Calculated properties

When the V_Zr defect in zirconium orthosilicate (ZrSiO4) (space group I41/amd, No. 141) (charge +1, spin 1/2, about C1 symmetry, nucleus: Zr with 8 O at 2.00 to 2.38 Å, 2.38 Å from the atom with the most spin) is calculated with r2SCAN on HSE06 geometries (remark: the state is in doubt; the isotropic part lacks core polarization; in a test radical the isotropic part was over 25% off the all-electron value), the Zr-91 spin-dipolar hyperfine constant A_dip (A∥ = A_iso + 2A_dip) is 0.37 MHz.
We ran r2SCAN on HSE06 geometries on C on O's site in monoclinic ZrO2 (space group P21/c) (charge -1, spin 1/2, on the O site with 4 Zr at a mean 2.21 Å, about C1 symmetry, nucleus: Zr with 6 O at 2.05 to 2.31 Å and 1 C at 2.28 Å, 2.28 Å from the atom with the most spin) (remark: this charge is never the stable one; the isotropic part lacks core polarization; in a test radical the isotropic part was over 25% off the all-electron value) and found that its Zr-91 spin-dipolar hyperfine constant A_dip (A∥ = A_iso + 2A_dip) is -18.3 MHz.
We ran HSE on the V_O–V_O pair in ordered Hf0.5Zr0.5O2 (space group Pc, No. 7) (polar orthorhombic phase, Hf and Zr in alternate (001) planes, charge +1, spin 1/2, on the O site with 1 Hf and 2 Zr at a mean 2.11 Å and the O site with 2 Hf and 2 Zr at a mean 2.19 Å, about C1 symmetry, nucleus: Zr with 6 O at 2.10 to 2.21 Å, with the most spin) (remark: the isotropic part lacks core polarization) and found that its Zr-91 spin-dipolar hyperfine constant A_dip (A∥ = A_iso + 2A_dip) is -14.4 MHz.